First-principles data

crystal	symmetry	system	method	minimum optical phonon frequency ω_min at the Γ point (imaginary modes negative) [cm⁻¹]
CuInO2 (copper indium oxide)	R-3m, #166	on the lattice of CuTlO2	DFT-PBEsol	118.8
GeMoO2	R-3m, #166	-3% uniaxial strain along [11-20], other dimensions held	SevenNet-0 (machine-learned potential)	67.30
LaRhSi (lanthanum rhodium silicide)	P4/nmm, #129	-	DFT-PBEsol	96.00
HgMg3Se2Te2	R3m, #160	-	DFT-HSE06	24.29